We ran DFT (r2SCAN) on cubic LiInRh4O8 (F-43m) (remark: signs depend on the cell's orientation) and found that its d14 coefficient for second-harmonic generation is 17.0 pm/V.

When As2SO6 (P21212) is calculated with DFT (r2SCAN) (remark: signs depend on the cell's orientation), the d14 coefficient for second-harmonic generation is 1.05 pm/V.

We ran DFT (r2SCAN) on tetragonal Mg2Cd3Se5 (I-4m2) (remark: signs depend on the cell's orientation) and found that its d31 coefficient for second-harmonic generation is -15.2 pm/V.

We ran DFT (r2SCAN) on orthorhombic Y2Si(PO4)2(P2O7) (P21212) (remark: signs depend on the cell's orientation) and found that its d14 coefficient for second-harmonic generation is 0.20 pm/V.